DFT results

Formula & Symmetry & Method & Resistivity times mean free path along worst axis [×10⁻¹⁶ Ω m²] \\
\hline
Sc$_2$Re$_3$Al & P6$_3$/mmc & r²SCAN & 18.1 \\
La$_2$IrCu$_3$Ga$_4$ & P$\bar{4}$m2 & r²SCAN & 31.2 \\
Mg$_3$RhCu$_2$In$_3$ & P$\bar{6}$2m & r²SCAN & 18.8 \\
CaScPt$_2$Al & I$\bar{4}$m2 & r²SCAN & 16.5 \\